Computed values

* rhombohedral Hg2Pb3SSe4 (space group R3m): HSE computed minimum direct energy gap 1.065 eV
* triclinic Au5S4Sc (space group P-1): GW (G0W0 from HSE06) computed minimum direct energy gap 1.381 eV
* rhombohedral Al3As6Ga4Sb (space group R3m): r2SCAN0 computed minimum direct energy gap 1.538 eV
* GaAl4P4As (space group R3m), +1.2% shear strain between [0001] and [11-20]: HSE computed minimum direct energy gap 2.734 eV, hole effective mass (harmonic mean over directions) 0.344 m₀, median optical excitation energy 5.594 eV
* monoclinic Ba2Bi2O5 (space group P21/c), +1.5% [010] uniaxial strain, lateral dimensions fixed: HSE computed minimum direct energy gap 3.056 eV
* orthorhombic Cd3MgSeTe3 (space group Amm2): HSEsol computed minimum direct energy gap 1.411 eV
* orthorhombic N2O (space group Pnma), at a pressure of 2 GPa: GLLB-SC computed minimum direct energy gap 8.768 eV
* orthorhombic BaO3Si, biaxially strained by -3.6% in the (100) plane, cell otherwise fixed: HSE computed minimum direct energy gap 6.780 eV